Formula; Case; Theory; Remark; Result
amorphous In-Ga-Zn oxide (In:Ga:Zn = 3:1:1); O atom (bonded to 1 In and 2 Ga at 1.86 to 2.05 Å), defect-free, quenched sample 7; r2SCAN with semicore states; "such values missed their lab check; a learned potential made the glass"; ¹⁷O quadrupolar coupling constant C_Q 6.07 MHz
individual copper adatom on the surface of monolayer 1T-PtS₂; -; transition-state theory on rev-vdW-DF2 with r2SCAN+rVV10's prefactor; the same calculation in r2SCAN+rVV10 missed its lab check on barriers; "k_hop per path along the easiest direction (T = 25 °C) 1.1e+09 s⁻¹; k_hop per path along the easiest direction (T = 100 °C) 5e+09 s⁻¹; k_hop per path along the easiest direction (T = 250 °C) 2.8e+10 s⁻¹; k_hop per path along the easiest direction (T = 400 °C) 7.3e+10 s⁻¹"